First-principles data

| formula | space group | theory | V/N [Å³/atom] |
|---|---|---|---|
| Ca₂ClCrO₃ | P4/nmm, no. 129 | rVV10 | 14.4 |